Computed values

We ran HSE06 on the Mg-Mg pair (Mg_Si–Mg_Si) in 4H-CSi (#186) (4H, Q = -1, total spin S = 3/2, one h and one k Si site, approximate C1 site symmetry) (remark: such values missed their lab check; not corrected for spin contamination; values under 150 MHz may be the supercell's) and found that its zero-field splitting D (spin-spin part only) is 457 MHz and its size of the zero-field splitting E (spin-spin part only) is 117 MHz. We ran LDA on r²SCAN+rVV10 geometries on a Pca2_1 Hf0.5Zr0.5O2(111) ferroelectric capacitor with Pt(111) electrodes under short-circuit boundary conditions (6 cation planes thick, ordered alloy, fcc Pt strained to fit the film, abrupt single-domain model, polarization counted from cubic fluorite, with Nb in place of all the outermost cations and 1/2 O added for each outermost cation at its top interface, at the bottom electrode) (remark: the same calculation in r2SCAN+rVV10 missed its lab check; an electrode reconstructed; rough, as the potential in the film isn't linear; includes any change in the interface's bonding) and found that its change in the electron barrier on polarization switching (pointing away from the electrode minus toward it) is 0.06 eV.